HSE06 run on elemental silicon, In(Si)-Al(Si) pair, charge -1, spin 1/2, about C3v symmetry, nucleus: Si with 4 Si at 2.34 to 2.36 Å, 6.17 Å from the atom with the most spin, mean of 3 alike (remark: the isotropic part lacks core polarization) finished: ²⁹Si Fermi contact term = -15.8 MHz, b(²⁹Si) (A∥ = a + 2b) = -3.06 MHz
DD-PBE0 on HSE06 geometries run on alpha-quartz SiO2 in P3221, Be on Si's site, charge -1, spin 1/2, about C1 symmetry, nucleus: Si with 4 O at 1.61 to 1.62 Å, 4.25 Å from the atom with the most spin (remark: the isotropic part lacks core polarization) finished: ²⁹Si Fermi contact term = -1.55 MHz, b(²⁹Si) (A∥ = a + 2b) = -0.34 MHz